Simulation summary

Within HSE03, the (100) surface plane of iron palladium antimonide Fe2Pd8Sb (C2/m) (13.3 Å film) is found to have a mean density of states in a window of roughly ±0.2 eV centred on E_F of 0.373 states/eV per atom, a near-E_F spin polarization of -28.39 % and a largest local spin magnetic moment μ_spin of 3.741 μB.